Simulation summary

half-Heusler HfNiSn (F-43m); DFT (r2SCAN); formation enthalpy: -0.69 eV/atom
otavite (CdCO3) (R-3c); revPBE+D3; formation enthalpy: -1.31 eV/atom [observed: formation enthalpy = -747 kJ/mol (G0_1, 298 K)]
cubic CdTe; MS2; formation enthalpy: -0.40 eV/atom [observed: formation enthalpy = -92.47 kJ/mol]
half-Heusler TiPtSn (F-43m); vdW-DF3-opt2; formation enthalpy: -0.82 eV/atom